Q: What does rev-vdW-DF2 give for the (010) surface of LaAs2 in P21/c (10.2 Å film)?
A: The theoretical band gap E_g is 0.00 eV.

Task: estimate the r²SCAN result for the ZrTi3C2S2 (11-20) surface in No. 156 (4.8 Å film).
Answer: density of states N(E) averaged over approximately E_F ± 0.2 eV 0.388 states/eV per atom

Q: What does HSE06 give for a neutral vacancy on the Ti sublattice in TiAgCu4 in No. 216 (24-atom cell, from the pure elements) (remark: doubtful: it includes the strain energy of another functional's geometry)?
A: The energy of formation is 1.62 eV.

Q: What does LDA give for neutral N at an interstitial site in La5Pb3S in No. 193 (36-atom cell, from the pure elements) (remark: doubtful: it includes the strain energy of another functional's geometry)?
A: The energy of formation is -1.54 eV.

Task: estimate the vdW-DF-C09 result for Ca2AgN in No. 63.
Answer: volume per atom 19.6 A^3/atom

Task: estimate the r²SCAN+D4 result for B4CO4 in I-4.
Answer: directionally averaged hole effective mass (harmonic mean) 1.684 m₀

Q: What does r²SCAN+SOC give for substitutional Se on the Te site in Sc2AsTe in No. 166 (1 in 7)?
A: The density of states N(E) averaged over approximately E_F ± 0.4 eV is 0.448 states/eV per atom.

Task: estimate the r²SCAN result for a neutral vacancy on the K sublattice in K2NaI3 in No. 71 (30-atom cell).
Answer: net spin magnetic moment per cell 0.916 μB and largest local magnetic moment (spin contribution) 0.109 μB